First-principles data

At the VASP (PBEsol) level, ZnTe grown at 1000 °C (anion share 0.1) with As at a doping level of 10^17.9 cm⁻³ (remark: in holes, at the solubility limit) shows a log10 of the doping limit in cm⁻³ of 20.55.